RPBE//rev-vdW-DF2 run on bond scission of adsorbed CNH that gives CN* and H* on molybdenum (110) (remark: not checked against measurements) finished: reaction energy with each species adsorbed separately = -0.72 eV